Simulation summary

According to PBE0-D3(BJ), the gas-phase reaction GaH3(NHMe2) → GaH3 + HNMe2 has an initial-state Ga-N bond length for the ligand that is lost of 2.127 Å, a total Wiberg-Mayer bond order to the leaving ligand of 0.44, a k_rel (relaxed force constant) of the bond undergoing dissociation of 97 N/m, a Bader fragment charge of the leaving ligand before dissociation of 0.12 e and an electronic bond dissociation energy without fragment relaxation of 131 kJ/mol.
According to PBE0-D3(BJ), the gas-phase reaction Ga(NMe2)2(OiPr) → Ga(NMe2)(OiPr) + NMe2 has an initial-state Ga-N bond length for the ligand that is lost of 1.810 Å, a total Wiberg-Mayer bond order to the leaving ligand of 0.92, a k_rel (relaxed force constant) of the bond undergoing dissociation of 368 N/m, a Bader fragment charge of the leaving ligand before dissociation of -0.54 e and an electronic bond dissociation energy without fragment relaxation of 303 kJ/mol.